First-principles data

Calculations on interstitial H in amorphous InGaZnO4 of low density (5.53 g/cm³) (168-atom sample no. 6, Fermi level at the conduction band minimum, against ½H2) with HSE06 (remark: a learned potential made the glass; the activation energy is too high, to judge by measurements) yield an E$_f$ + E$_m$ (lowest formation energy, long-range migration barrier), q = +1 of 0.50 eV.